- HfTiZn3 (Cmcm): r²SCAN calculated E_gap 0.00 eV
- WPd6In (P4/mmm): r²SCAN calculated E_gap 0.00 eV
- CaIrBr6 (C2/m): HSE06 calculated E_gap 1.10 eV
- KBaBiPoO6 (P2_1/m): HSE06 calculated E_gap 0.00 eV